Q: What does r2SCAN give for the (100) face of chalcopyrite cadmium tin diphosphide?
A: The surface energy is 0.72 J m-2.

Q: What does r2SCAN+rVV10 give for the (201) face of LaTeCl (P4/nmm, no. 129)?
A: The surface energy is 0.66 J m-2.

Task: estimate the r2SCAN result for the (310) face of Nb4Ru (C2/m, no. 12).
Answer: surface energy 2.59 J m-2

Task: estimate the r2SCAN result for the (101) face of Zr2NbC2 (C2/m, no. 12).
Answer: surface energy 2.07 J m-2

Task: estimate the r2SCAN result for the (401) face of Tl5NdS4 (C2/m, no. 12).
Answer: surface energy 0.19 J m-2

Task: estimate the r2SCAN result for the (21-31) surface of YAu2Zn3 (P6/mmm).
Answer: surface energy 1.26 J m-2

Q: What does r2SCAN+rVV10 give for the (110) surface of CsTlTe5 (Cmcm)?
A: The surface energy is 0.24 J m-2.

Task: estimate the r2SCAN result for the (101) face of T1-pentamolybdenum trisilicide.
Answer: surface energy 2.44 J m-2

Q: What does r2SCAN give for the (331) face of Ni7Pt (Fm-3m, no. 225)?
A: The surface energy is 2.29 J m-2.

Q: What does r2SCAN give for the (102) face of Ta4GaSi (P4/mcc, no. 124)?
A: The surface energy is 2.78 J m-2.

Task: estimate the r2SCAN result for the (310) face of CaP2 (I4122, no. 98) (remark: perhaps lowered by a distortion).
Answer: surface energy 0.54 J m-2

Q: What does r2SCAN give for the (130) surface of Pt3GaB (Cmcm)?
A: The surface energy is 1.00 J m-2.